First-principles data

- Al6C3TeS2 (C2, monoclinic): PBEsol+D3(BJ) (remark: doubtful: it includes the strain energy of another functional's geometry) energy of mixing from Al2CS and Al2CTe in the P-4m2 structure 28.96 meV/atom